Simulation summary

* PbBrCl$_3$ (C2/m): r²SCAN magnetic moment 0.00 μB per atom
* ZrZnIn$_2$ (P4/mmm): r²SCAN magnetic moment 0.00 μB per atom
* TcOs$_2$ (P6$_3$/mmc): r²SCAN magnetic moment 0.00 μB per atom
* YBr$_3$ (R$\bar{3}$): r²SCAN+rVV10 magnetic moment 0.00 μB per atom
* Na$_3$BP$_2$ (C2/m): r²SCAN+rVV10 magnetic moment 0.00 μB per atom
* Th$_2$PaGe$_2$ (P4/mbm): r²SCAN magnetic moment 0.00 μB per atom
* elpasolite Cs2KScCl6 (Fm-3m): r²SCAN+rVV10 magnetic moment 0.00 μB per atom
* BaCaNi4P4 (P4/mmm): PBEsol magnetic moment 0.00 μB per atom
* NaTaO3 (R3c): PBEsol magnetic moment 0.00 μB per atom
* LiVPO$_4$ (P4$_1$22): r²SCAN magnetic moment 0.00 μB per atom
* RbBi$_2$F$_7$ (Pmmn): PBEsol magnetic moment 0.00 μB per atom
* HfAg (P4/nmm): r²SCAN magnetic moment 0.00 μB per atom
* Sc$_2$TcAu (Fm$\bar{3}$m): r²SCAN magnetic moment 0.00 μB per atom
* MgCo$_2$Ge$_2$ (I4/mmm): r²SCAN magnetic moment 0.00 μB per atom
* NaHgSb (Pnma): r²SCAN+rVV10 magnetic moment 0.00 μB per atom
* NaMgCl3 (R3c): r²SCAN+rVV10 magnetic moment 0.00 μB per atom
* InI2F (I4/m): r²SCAN+rVV10 magnetic moment 0.00 μB per atom
* D4-ordered AgSbTe$_2$: r²SCAN+rVV10 magnetic moment 0.00 μB per atom
* Nb$_3$AsTe$_3$ (P6$_3$/m): r²SCAN+rVV10 magnetic moment 0.00 μB per atom
* Na2ZnGeS4 (No. 82): r²SCAN+rVV10 magnetic moment 0.00 μB per atom
* CaSeO4 (I41/a): HSE06+D3 magnetic moment 0.00 μB per atom
* IrAl$_2$Si (P6$_3$/mmc): r²SCAN magnetic moment 0.00 μB per atom
* YRhBi (F-43m): PBE magnetic moment 0.00 μB per atom
* Sr(SCN)2 (Pnnm): PBEsol magnetic moment 0.00 μB per atom
* Cs$_2$TlBiF$_6$ (I4/m): r²SCAN+rVV10 magnetic moment 0.00 μB per atom
* La$_2$Co$_2$I (P6$_3$/mmc): r²SCAN+rVV10 (remark: the magnetic order is undecided) magnetic moment 0.50 μB per atom
* CsNO$_3$ (Pmmn): r²SCAN+rVV10 magnetic moment 0.00 μB per atom
* Cu$_2$Zn$_{10}$H (P$\bar{3}$m1): PBEsol magnetic moment 0.00 μB per atom
* monoclinic GeAs (C2/m): optB86b-vdW magnetic moment 0.00 μB per atom
* Ti$_2$MoHg (Fm$\bar{3}$m): r²SCAN+rVV10 magnetic moment 0.00 μB per atom
* alpha-RuP$_4$: r²SCAN magnetic moment 0.00 μB per atom
* Na$_2$SrPt$_3$H$_9$ (P$\bar{3}$m1): r²SCAN magnetic moment 0.00 μB per atom